Simulation summary

* tetragonal Na3SeF (P4/mbm), (221) facet: r²SCAN surface formation energy 0.54 J/m^2
* TbBiTe (P4/nmm), (001) surface: r2SCAN+rVV10 surface formation energy 0.61 J/m^2
* orthorhombic V2MnSi6 (C222), (100) facet: r²SCAN surface formation energy 2.02 J/m^2
* tetragonal BaLaCuTiO6 (P4/mmm), (102) facet: r²SCAN surface formation energy 1.26 J/m^2
* tetragonal ZrGeTe (P4/nmm), (001) facet: r2SCAN+rVV10 surface formation energy 0.25 J/m^2
* monoclinic HfTa3N6 (P21/m), (20-1) facet: r²SCAN surface formation energy 1.37 J/m^2
* trigonal LaY2Ag3F12 (P3), (10-12) facet: r²SCAN surface formation energy 0.62 J/m^2
* rhombohedral Sr4Ga6O12(O2) (R3), (21-31) facet: r²SCAN surface formation energy 1.09 J/m^2